First-principles data

At the r2SCAN meta-GGA level, U$_3$Co$_2$Si$_7$ (uranium cobalt silicide) (space group Cmmm) shows a formation energy of -0.51 eV atom⁻¹.
According to r2SCAN meta-GGA, intermetallic CaNi$_5$ (space group Imma) has a formation energy of -0.08 eV atom⁻¹.
According to r2SCAN+U+rVV10, Rb$_2$VCl$_6$ (rubidium vanadium chloride) (space group Immm) has a formation energy of -1.79 eV atom⁻¹.
At the r2SCAN meta-GGA level, SmCH (space group C2/m) shows a formation energy of -0.58 eV atom⁻¹.
At the r2SCAN meta-GGA level, TlRuF$_5$ (thallium ruthenium fluoride) (space group C2/c) shows a formation energy of -2.02 eV atom⁻¹.
According to r2SCAN meta-GGA, Mn$_2$NiCuN (manganese nickel copper nitride) (space group P4/mmm) has a formation energy of -0.29 eV atom⁻¹.
According to r2SCAN+rVV10, La2SbSe5 (space group Pbam) has a formation energy of -1.59 eV atom⁻¹.
According to r2SCAN meta-GGA, intermetallic Eu$_4$Cd$_2$TlPb (space group P4/mmm) has a formation energy of -0.54 eV atom⁻¹.
According to r2SCAN meta-GGA, intermetallic Mg$_3$In (space group P6$_3$/mmc) has a formation energy of -0.11 eV atom⁻¹.
According to r2SCAN meta-GGA, Mn4Co11Ge5 (space group R-3m) has a formation energy of -0.23 eV atom⁻¹.
According to r2SCAN+U+rVV10, Rb6VCl8 (space group Fm-3m) has a formation energy of -2.08 eV atom⁻¹.
At the r2SCAN+rVV10 level, GaHPo (space group Cm) shows a formation energy of -0.14 eV atom⁻¹.
According to r2SCAN meta-GGA, intermetallic Sc$_2$IrPtAl$_4$ (space group Amm2) has a formation energy of -0.98 eV atom⁻¹.
According to r2SCAN meta-GGA, CaLaZn$_2$Si$_2$ (calcium lanthanum zinc silicide) (space group P-3m1) has a formation energy of -0.63 eV atom⁻¹.
At the r2SCAN meta-GGA level, Pt$_{12}$Ga$_3$Ge (platinum gallium germanide) (space group P4/mmm) shows a formation energy of -0.41 eV atom⁻¹.
At the r2SCAN meta-GGA level, AlTa$_3$N$_4$ (aluminum tantalum nitride) (space group Pm-3m) shows a formation energy of -0.86 eV atom⁻¹.